Simulation summary

Q: What does HSE06 on r²SCAN geometries give for a Zn atom (bonded to 4 O at 1.97 to 2.02 Å) in a-InGaZnO₄ (cooling rate 270 K/ps) (defect-free, melt-quenched sample 2) (remark: such values missed their lab check; a learned potential made the glass)?
A: The QCC C_Q for Zn-67 is 13.5 MHz.

Task: estimate the HSE06 on r²SCAN geometries result for a Zn atom (bonded to 4 O; 3.60 Å from the defect) at an O vacancy holding one H (charge +1; as H on metal; the missing O was bonded to 2 Ga and 1 Zn; nearest metals Ga at 2.0 Å, Ga at 2.0 Å, Zn at 2.9 Å, Ga at 3.2 Å and Ga at 3.3 Å) in amorphous 1:3:2 indium-gallium-zinc oxide (remark: such values missed their lab check; a learned potential made the glass).
Answer: QCC C_Q for Zn-67 -22.6 MHz

Task: estimate the HSE06 on r²SCAN geometries result for a Zn atom (bonded to 4 O; 3.57 Å from the defect) at an O vacancy holding one H (charge -1; as H on metal; the missing O was bonded to 1 In and 3 Zn; nearest metals Zn at 1.5 Å, Zn at 1.8 Å, In at 2.0 Å, Zn at 2.5 Å and Zn at 3.1 Å) in indium zinc oxide (amorphous, 1 In per 3 Zn) (remark: such values missed their lab check; a learned potential made the glass; it may ionize in a larger cell; metals trap two of the electrons, and in HSE06 such forms are almost never as stable as charge +1).
Answer: QCC C_Q for Zn-67 15.7 MHz

Task: estimate the r2SCAN result for a Zn atom (bonded to 4 O; 2.25 Å from the defect) at an O vacancy holding one H (charge -1; as H on metal; the missing O was bonded to 3 In and 1 Ga; nearest metals Ga at 1.6 Å, In at 2.2 Å, In at 2.4 Å, In at 2.5 Å and Ga at 3.4 Å) in amorphous In-Ga-Zn oxide (In:Ga:Zn = 2:1:2) (remark: such values missed their lab check; a learned potential made the glass; the structure isn't a minimum in HSE06; it may ionize in a larger cell; metals trap two of the electrons, and in HSE06 such forms are almost never as stable as charge +1).
Answer: QCC C_Q for Zn-67 29.0 MHz and EFG asymmetry parameter η 0.35

Q: What does HSE06 on r²SCAN geometries give for a Zn atom (bonded to 4 O; 3.58 Å from the defect) at interstitial H (charge +1; as a hydroxyl; nearest metals In at 2.4 Å, In at 2.6 Å, In at 2.8 Å, In at 2.9 Å and In at 3.4 Å) in amorphous 3:1:2 indium-gallium-zinc oxide (remark: such values missed their lab check; a learned potential made the glass)?
A: The QCC C_Q for Zn-67 is 35.0 MHz.

Q: What does HSE06 on r²SCAN geometries give for a Zn atom (bonded to 4 O; to 5 O without the defect; 2.45 Å from the defect) at an O vacancy holding one H (charge -1; as H on metal; the missing O was bonded to 1 In and 3 Zn; nearest metals Zn at 1.8 Å, Zn at 2.1 Å, In at 2.2 Å, Zn at 2.4 Å and Zn at 3.3 Å) in indium zinc oxide (amorphous, 1 In per 1 Zn) (remark: such values missed their lab check; a learned potential made the glass; it may ionize in a larger cell; metals trap two of the electrons, and in HSE06 such forms are almost never as stable as charge +1)?
A: The QCC C_Q for Zn-67 is 24.8 MHz.

Q: What does r2SCAN give for a Zn atom (bonded to 4 O; 3.80 Å from the defect) at an O vacancy holding one H (charge -1; as H on metal; the missing O was bonded to 1 Ga and 3 Zn; nearest metals Ga at 1.7 Å, Zn at 2.0 Å, Zn at 2.5 Å, Zn at 2.6 Å and Zn at 3.3 Å) in amorphous 1:1:4 indium-gallium-zinc oxide (remark: such values missed their lab check; a learned potential made the glass; it may ionize in a larger cell; metals trap two of the electrons, and in HSE06 such forms are almost never as stable as charge +1; includes a lasting rearrangement of the glass)?
A: The QCC C_Q for Zn-67 is 18.2 MHz and the EFG asymmetry parameter η is 0.64.

Task: estimate the LAK on r²SCAN geometries result for a Zn atom (bonded to 4 O; to 3 O without the defect; 3.09 Å from the defect) at interstitial H (charge -1; as a hydroxyl; nearest metals Zn at 2.5 Å, Zn at 2.5 Å, Zn at 2.6 Å, Zn at 2.6 Å and Zn at 3.1 Å) in gallium zinc oxide (amorphous, 1 Ga per 5 Zn) (remark: such values missed their lab check; a learned potential made the glass; metals trap two of the electrons, and in HSE06 such forms are almost never as stable as charge +1; includes a lasting rearrangement of the glass).
Answer: QCC C_Q for Zn-67 -19.3 MHz

Q: What does r2SCAN give for a Zn atom (bonded to 4 O; 3.91 Å from the defect) at an O vacancy (charge 0; the missing O was bonded to 2 In and 1 Zn; nearest metals In at 2.0 Å, Zn at 2.1 Å, In at 2.6 Å, In at 2.7 Å and Ga at 3.4 Å) in amorphous 3:1:1 indium-gallium-zinc oxide (remark: such values missed their lab check; a learned potential made the glass; it may ionize in a larger cell)?
A: The QCC C_Q for Zn-67 is 16.3 MHz and the EFG asymmetry parameter η is 0.59.

Q: What does r²SCAN with semicore states give for a Zn atom (bonded to 4 O at 1.95 to 2.09 Å) in amorphous 2:1:1 indium-gallium-zinc oxide (defect-free, melt-quenched sample 2) (remark: such values missed their lab check; a learned potential made the glass)?
A: The QCC C_Q for Zn-67 is 55.6 MHz.

Task: estimate the r2SCAN result for a Zn atom (bonded to 4 O; 3.85 Å from the defect) at an O vacancy holding one H (charge +1; as H on metal; the missing O was bonded to 1 In and 3 Zn; nearest metals Zn at 1.6 Å, Zn at 2.3 Å, In at 2.3 Å, Zn at 2.9 Å and Zn at 3.6 Å) in indium zinc oxide (amorphous, 1 In per 2 Zn) (remark: such values missed their lab check; a learned potential made the glass; includes a lasting rearrangement of the glass; the sign means little, as η is near 1).
Answer: QCC C_Q for Zn-67 -17.9 MHz and EFG asymmetry parameter η 0.98

Q: What does LAK on r²SCAN geometries give for a Zn atom (bonded to 5 O; 3.22 Å from the defect) at interstitial H (charge -1; as H on metal; nearest metals In at 1.9 Å, In at 1.9 Å, Ga at 2.8 Å, Ga at 2.9 Å and In at 3.2 Å) in amorphous 4:2:3 indium-gallium-zinc oxide (remark: such values missed their lab check; a learned potential made the glass; usually not the lowest form at this charge)?
A: The QCC C_Q for Zn-67 is 14.7 MHz.